* calcium dihydride (Fm-3m, No. 225), relaxed from Pa-3: DFT (PBEsol) energy relative to the rutile structure -111.9 meV/atom
* BiO2 (P42/mnm), started as Imma: MACE-MPA-0 (machine-learned potential) energy relative to the rutile structure 0.00 meV/atom
* PdF2 (Fm-3m): PET-MAD-S 1.6 (machine-learned potential) energy relative to the rutile structure 238.1 meV/atom
* tantalum(IV) oxide (P2_1/c, No. 14): DFT (r2SCAN) energy relative to the rutile structure -44.31 meV/atom